First-principles data

- Al₂Se₃ (Cc, No. 9), (010) facet, d_slab = 10.0 Å: SCAN calculated bandgap energy 2.3 eV [experiment: bulk Al2Se3 (α, monoclinic, Cc): band gap = 3.1 eV]
- PtRu₂GaAl₂ (Cmmm, No. 65): GGA-PBE total density of states (TDOS) at EF 0.219 states/eV per atom
- Co2ZrSi2 (I4/mmm): GGA-PBEsol cell length a 3.703 Å, unit-cell parameter c 9.585 Å
- ordered Hf₀.₅Zr₀.₅Se₁.₅S₁.₅ (Pm, No. 6): PBE+D3(BJ) cell length a 5.243 Å, b lattice parameter 3.647 Å, unit-cell parameter c 9.089 Å
- Hf₃NbN₄ (C2/m, No. 12): GGA-PBEsol DOS within ~0.4 eV of EF 0.310 states/eV per atom
- MnV₃Al₂B₄ (Cm, No. 8): r²SCAN density ρ 5.162 g/cm³, mean NN distance 2.032 Å, cell length a 5.925 Å, b lattice parameter 5.979 Å, unit-cell parameter c 5.733 Å, β angle of the conventional unit cell 105.0 degrees
- BiSbTe3 (Pmc21), neutral Te-on-Bi antisite (site 1 of 2), 40-atom cell, from the pure elements: PBE+D3 (remark: doubtful: it includes the strain energy of another functional's geometry) E_form 1.0 eV
- CaF2-type CoSi₂, (111) facet, d_slab = 15.4 Å: PET-OMat-S (machine-learned potential) surface energy 1.3 J m⁻²